DFT results

## V5Se4 (I4/m), La substituting for V (12-fold site), 1 in 15
PET-OMat-S (machine-learned potential) results
energy of substitution: 2.54 eV

## 2H-CuO2Y, W at the Cu position (WCu), 1 out of 8
HSE results
remark: doubtful: it includes the strain energy of another functional's geometry
energy of substitution: 4.10 eV

## tetragonal CuGa2Rh4Zn (P4/mmm), In at the Ga position (InGa) (site 2 of 2), 1 out of 8
r²SCAN results
energy of substitution: 0.82 eV

## monoclinic In2NbS6Ta2 (C2), P at the S position (PS), 1 out of 18
HSE results
remark: doubtful: it includes the strain energy of another functional's geometry
energy of substitution: 1.62 eV

## cubic SrTiO3 (Pm-3m), Bi substituting for Sr, 1 in 8
r²SCAN results
energy of substitution: 6.34 eV

## In4Ga3P6As (R3m), Ge substituting for P (site 1 of 6), 1 in 18
rVV10 results
remark: doubtful: it includes the strain energy of another functional's geometry
energy of substitution: 0.97 eV

## fcc copper, substitutional Rh (RhCu), 1 out of 27
GGA-PBEsol results
remark: doubtful
energy of substitution: -0.01 eV

## SnGe (Cm), Bi substituting for Ge (next to 2 Ge and 2 Sn), 1 in 18
PBEsol+D3(BJ) results
remark: doubtful: it includes the strain energy of another functional's geometry
energy of substitution: 0.62 eV

## In2Si2O7 (C2/m), Pd substituting for In, 1 in 6
PET-OMat-S (machine-learned potential) results
energy of substitution: 4.44 eV

## tetragonal As2SeSiY4 (I-4m2), P at the As position (PAs) (site 2 of 2), 1 out of 8
PET-MAD-S 1.6 (machine-learned potential) results
energy of substitution: -0.11 eV

## ilmenite CdSnO3 (R-3), Hf substituting for Sn, 1 in 8
GGA-PBEsol results
energy of substitution: -4.95 eV

## orthorhombic AlAs2In3P2 (Amm2), Ge at the As position (GeAs), 1 out of 8
r²SCAN results
energy of substitution: 1.72 eV

## YMnGeO5 (P-1), Al substituting for Ge, 1 in 4
GGA-PBEsol results
energy of substitution: -3.05 eV

## MgTi3Co4 (R-3m), Ru substituting for Co (next to 6 Co, 1 Mg and 7 Ti), 1 in 16
MACE-MPA-0 (machine-learned potential) results
energy of substitution: -0.52 eV

## Ca5Ir3O12 (P-62m), P substituting for O (5-fold site), 1 in 24
GGA-PBEsol results
energy of substitution: 5.81 eV

## K4MnCl6 (Im-3m), S substituting for Cl, 1 in 18
SevenNet-0+D3(BJ) (machine-learned potential) results
energy of substitution: 2.13 eV